{"compound": "polar orthorhombic (Pca21) Hf0.5Zr0.5O2 with Mg on 3.12% of the cation sites and compensating vacancies on 1.56% of the O sites", "system": "(001) film at 0% biaxial strain, one quasi-random Zr16Hf15MgO63 cell, uniform polarization reversal through the tetragonal structure", "method": "r2SCAN+rVV10", "remark": "this method missed its lab check; real films switch at far lower fields", "intrinsic switching field from the maximum slope of the energy path, forward [MV/cm]": 11.3, "backward intrinsic coercive field (maximum-slope estimate from the switching path) [MV/cm]": 10.6}
{"compound": "wurtzite Al0.67Sc0.33N with 4.17% Ti on the cation sublattice and 4.17% C on the anion sublattice", "system": "stress-free, one quasi-random Al30Sc16Ti2C2N46 cell, uniform polarization reversal through the layered hexagonal structure", "method": "r2SCAN+rVV10", "remark": "this method missed its lab check; real films switch at far lower fields", "intrinsic switching field from the maximum slope of the energy path, forward [MV/cm]": 11.4, "backward intrinsic coercive field (maximum-slope estimate from the switching path) [MV/cm]": 10.0}
{"compound": "polar Pca2₁ Hf0.5Zr0.5O2 containing Y on 6.25% of cation sites together with compensating O-site vacancies on 1.56% of O sites", "system": "(111) film at 0% biaxial strain, one quasi-random Hf15Zr15Y2O63 cell, uniform polarization reversal with the polar and spacer layers swapping roles", "method": "r2SCAN", "remark": "the same calculation in r2SCAN+rVV10 missed its lab check; real films switch at far lower fields", "intrinsic switching field from the maximum slope of the energy path, forward [MV/cm]": 10.5, "backward intrinsic coercive field (maximum-slope estimate from the switching path) [MV/cm]": 8.3}
{"compound": "yttrium- and scandium-doped Pca2_1 HfO2 with the two dopants on 3.12% and 3.12% of the cation sites respectively and 1.56% of the O sites vacant for charge compensation", "system": "stress-free, one quasi-random Hf30YScO63 cell, uniform polarization reversal with the polar and spacer layers swapping roles", "method": "PBEsol", "remark": "the same calculation in r2SCAN+rVV10 missed its lab check; another path to the same state is lower; real films switch at far lower fields", "intrinsic switching field from the maximum slope of the energy path, forward [MV/cm]": 17.4, "backward intrinsic coercive field (maximum-slope estimate from the switching path) [MV/cm]": 14.3}
{"compound": "Sc,F-codoped polar orthorhombic HfO2 (Pca2₁) with Sc on 12.5% of cation sites and F on 6.25% of anion sites", "system": "stress-free, one quasi-random Hf28Sc4O60F4 cell, uniform polarization reversal with the polar and spacer layers swapping roles", "method": "r2SCAN+rVV10", "remark": "this method missed its lab check; another path to the same state is lower; real films switch at far lower fields", "intrinsic switching field from the maximum slope of the energy path, forward [MV/cm]": 19.0, "backward intrinsic coercive field (maximum-slope estimate from the switching path) [MV/cm]": 11.5}
{"compound": "polar Pca2₁ ZrO2 containing Sc on 6.25% of cation sites together with compensating O-site vacancies on 1.56% of O sites", "system": "(111) film at +1% biaxial strain, one quasi-random Zr30Sc2O63 cell, uniform polarization reversal with oxygen crossing the cation planes, through Pbcm", "method": "r2SCAN+rVV10", "remark": "this method missed its lab check; real films switch at far lower fields", "intrinsic switching field from the maximum slope of the energy path, forward [MV/cm]": 15.2, "backward intrinsic coercive field (maximum-slope estimate from the switching path) [MV/cm]": 15.1}
{"compound": "wurtzite-structure AlN containing 4.17 at.% strontium and 4.17 at.% tin relative to total cations", "system": "stress-free, one quasi-random Al44Sr2Sn2N48 cell, uniform polarization reversal through the layered hexagonal structure", "method": "r2SCAN", "remark": "the same calculation in r2SCAN+rVV10 missed its lab check; real films switch at far lower fields", "intrinsic switching field from the maximum slope of the energy path, forward [MV/cm]": 32.8, "backward intrinsic coercive field (maximum-slope estimate from the switching path) [MV/cm]": 33.3}
{"compound": "polar orthorhombic (Pca21) ZrO2 with Ca on 3.12% of the cation sites and compensating vacancies on 1.56% of the O sites", "system": "(111) film at -2% biaxial strain, one quasi-random Zr31CaO63 cell, uniform polarization reversal through the tetragonal structure", "method": "LDA", "remark": "the same calculation in r2SCAN+rVV10 missed its lab check; real films switch at far lower fields", "intrinsic switching field from the maximum slope of the energy path, forward [MV/cm]": 9.3, "backward intrinsic coercive field (maximum-slope estimate from the switching path) [MV/cm]": 8.6}